Calculated properties

We ran r2SCAN on the (001) surface of Zr2Sn (Pnma) (ending in Zr over Sn) and found that its perpendicular relaxation of the outermost zirconium atoms away from the slab's central plane is -0.29 Å. We ran r²SCAN+rVV10 on ZnBaCl4 (010) (Pbcn) (top layer 2 Cl, then Zn) and found that its perpendicular relaxation of the outermost chlorine atoms away from the slab's central plane is 0.03 Å. When InTiZr2N (110) (P4/mmm) (top layer a half-occupied layer of Zr, then TiInN) is calculated with r2SCAN, the perpendicular relaxation of the outermost zirconium atoms away from the slab's central plane is -0.30 Å. When the (10-10) surface of BaCaMgF6 (P-31c) (ending in Mg (out of CaMg) over 2 F, 2 F, Ca (out of CaMg) and 2 F) is calculated with r2SCAN, the perpendicular relaxation of the outermost magnesium atoms away from the slab's central plane is -0.32 Å. We ran r2SCAN on Si2BAs (101) (I-42d) (top layer a half-occupied layer of Si, then As) and found that its perpendicular relaxation of the outermost silicon atoms away from the slab's central plane is -0.73 Å. When the (101) face of BiPS4 (bismuth thiophosphate) (Ibca) (top layer BiS4, then S) is calculated with r²SCAN+rVV10, the perpendicular relaxation of the outermost bismuth atoms away from the slab's central plane is -0.50 Å. When the (100) face of BeSe (beryllium selenide) (P4_2/mnm) (top layer Be, then Se) is calculated with r2SCAN, the perpendicular relaxation of the outermost beryllium atoms away from the slab's central plane is -0.56 Å. We ran r2SCAN on Ca2NI (10-12) (P6_3/mmc) (top layer a half-occupied layer of Ca, then CaI) and found that its perpendicular relaxation of the outermost calcium atoms away from the slab's central plane is -0.35 Å. When Ba7TeSe5 (130) (Cmcm) (top layer BaTe (out of BaTeSe2), then 2 Ba, 2 Se (out of BaTeSe2) and 2 Ba) is calculated with r²SCAN+rVV10, the perpendicular relaxation of the outermost barium atoms away from the slab's central plane is -0.03 Å and the perpendicular relaxation of the outermost tellurium atoms away from the slab's central plane is -0.10 Å. We ran r2SCAN on the (001) face of CoAs2 (cobalt diarsenide) (Pnnm) (top layer a half-occupied layer of CoAs2, then CoAs2) and found that its perpendicular relaxation of the outermost cobalt atoms away from the slab's central plane is -0.11 Å and its perpendicular relaxation of the outermost arsenic atoms away from the slab's central plane is -0.11 Å. When UCuCsSe3 (100) (Cmcm) (top layer UCuCsSe3, then UCuCsSe3) is calculated with r²SCAN+rVV10, the perpendicular relaxation of the outermost copper atoms away from the slab's central plane is -0.61 Å, the perpendicular relaxation of the outermost cesium atoms away from the slab's central plane is 0.21 Å and the perpendicular relaxation of the outermost uranium atoms away from the slab's central plane is -0.25 Å. When Cr5B3 (001) (I4/mcm) (top layer a half-occupied layer of B, then 2 Cr) is calculated with r2SCAN, the perpendicular relaxation of the outermost boron atoms away from the slab's central plane is -0.34 Å. We ran r2SCAN on the (101) surface of TiMoCu (P4/nmm) (ending in MoCu over Ti) and found that its perpendicular relaxation of the outermost copper atoms away from the slab's central plane is -0.14 Å and its perpendicular relaxation of the outermost molybdenum atoms away from the slab's central plane is -0.19 Å. We ran r2SCAN on the (100) surface of AgP2 (P21/c) (ending in Ag over P) and found that its perpendicular relaxation of the outermost silver atoms away from the slab's central plane is -0.30 Å. We ran r²SCAN+U on V2In2O7 (010) (Cm) (top layer In, then 2 O) and found that its perpendicular relaxation of the outermost indium atoms away from the slab's central plane is 0.38 Å. When TaCuBaSe4 (102) (P2_1/m) (top layer Se (out of 3 Se), then Cu, Ta, Ba, Se, 2 Se (out of 3 Se) and 3 Se) is calculated with r²SCAN+rVV10, the perpendicular relaxation of the outermost selenium atoms away from the slab's central plane is 0.21 Å. We ran r2SCAN on Ca2SiF8 (010) (C2/m) (top layer 2 F, then Ca2SiF4) and found that its perpendicular relaxation of the outermost fluorine atoms away from the slab's central plane is -0.10 Å. When the (103) surface of Zr3AuIn2 (P4/mmm) (ending in Zr3AuIn2 over Zr3AuIn2) is calculated with r2SCAN, the perpendicular relaxation of the outermost zirconium atoms away from the slab's central plane is -0.09 Å, the perpendicular relaxation of the outermost indium atoms away from the slab's central plane is 0.16 Å and the perpendicular relaxation of the outermost gold atoms away from the slab's central plane is -0.10 Å. When monoclinic perovskite bismuth scandate (20-1) (top layer a half-occupied layer of Sc, then Bi) is calculated with r2SCAN, the perpendicular relaxation of the outermost scandium atoms away from the slab's central plane is -0.37 Å. We ran r2SCAN on cubic perovskite cesium strontium fluoride (100) (top layer a half-occupied layer of CsF, then SrF2) and found that its perpendicular relaxation of the outermost cesium atoms away from the slab's central plane is -0.21 Å and its perpendicular relaxation of the outermost fluorine atoms away from the slab's central plane is -0.07 Å. We ran r2SCAN on Sc5MgN6 (131) (C2/m) (top layer Sc5MgN6, then Sc5MgN6) and found that its perpendicular relaxation of the outermost nitrogen atoms away from the slab's central plane is -0.02 Å, its perpendicular relaxation of the outermost scandium atoms away from the slab's central plane is -0.05 Å and its perpendicular relaxation of the outermost magnesium atoms away from the slab's central plane is -0.10 Å. When GaAu4 (010) (Cmmm) (top layer 2 Au, then Ga) is calculated with r2SCAN, the perpendicular relaxation of the outermost gold atoms away from the slab's central plane is -0.04 Å. When HgCs2O2 (101) (I4/mmm) (top layer Cs, then O) is calculated with r²SCAN+rVV10, the perpendicular relaxation of the outermost cesium atoms away from the slab's central plane is -0.06 Å. We ran r2SCAN on B2 GaIr (100) (top layer a half-occupied layer of Ga, then Ir) and found that its perpendicular relaxation of the outermost gallium atoms away from the slab's central plane is -0.24 Å. When Ru2BiO6 (0001) (P-31m) (top layer a half-occupied layer of Bi, then 3 O) is calculated with r2SCAN, the perpendicular relaxation of the outermost bismuth atoms away from the slab's central plane is -0.36 Å. When the (11-1) face of Pb2MoO5 (dilead molybdate) (C2/m) (top layer Pb, then O) is calculated with r2SCAN, the perpendicular relaxation of the outermost lead atoms away from the slab's central plane is -0.20 Å. We ran r2SCAN on InGeTaS5 (1-11) (P-1) (top layer S, then 2 S) and found that its perpendicular relaxation of the outermost sulfur atoms away from the slab's central plane is 0.03 Å. We ran r²SCAN+rVV10 on the (001) face of anorpiment (arsenic(III) sulfide) (P-1) (top layer S, then As, S, As, S and S) and found that its perpendicular relaxation of the outermost sulfur atoms away from the slab's central plane is 0.01 Å. We ran r2SCAN on AlIn2P3 (116) (I-4m2) (top layer AlIn2P3, then AlIn2P3) and found that its perpendicular relaxation of the outermost indium atoms away from the slab's central plane is -0.39 Å and its perpendicular relaxation of the outermost aluminum atoms away from the slab's central plane is -0.52 Å. We ran r2SCAN on ZnCo8 (100) (I4/mmm) (top layer a half-occupied layer of Co2Zn, then 3 Co) and found that its perpendicular relaxation of the outermost cobalt atoms away from the slab's central plane is -0.23 Å and its perpendicular relaxation of the outermost zinc atoms away from the slab's central plane is 0.01 Å. When the (112) surface of LaRhIn2 (Cmcm) (ending in In over Rh) is calculated with r2SCAN, the perpendicular relaxation of the outermost indium atoms away from the slab's central plane is 0.06 Å. We ran r2SCAN on CrAlZnS4 (101) (Imma) (top layer a half-occupied layer of Al, then Zn) and found that its perpendicular relaxation of the outermost aluminum atoms away from the slab's central plane is -0.68 Å.